{"compound": "2×1-reconstructed Si0.5Ge0.5(100) surface, one H per dimer atom", "system": "etch step Cl2(g) → Cl (on a further Si) + Cl (on a further Si), with the surface's Ge-Si and Ge-Si parted (the first reaction of Cl2 near the Ge-Ge back bond of (*Ge)2(*SiH)GeH), 1.22 nm² cell", "method": "r²SCAN+rVV10", "remark": "not checked against measurements; one random arrangement of the alloy", "adsorption energy before reaction (negative if bound) [eV]": -0.30}